formula & case & functional & remark & result \\
\hline
gas-phase dissociative electron attachment e⁻ + SiEtF2 → SiF2⁻ + C2H5 & - & B2GP-PLYP-D3(BJ)//ωB97X-D3(BJ) & not checked against measurements & 0 K thermochemical threshold energy 1.36 eV \\
gaseous YMeCl2 & name: dichloro(methyl)yttrium & PBE0-D3(BJ)//ωB97X-D3(BJ) & not checked against measurements & IP_vert 9.39 eV; adiabatic ionisation potential (AIP) 8.50 eV; electron affinity (vertical) 1.14 eV; adiabatic electron affinity E$_{ea}$ 1.26 eV; anion VDE 1.40 eV \\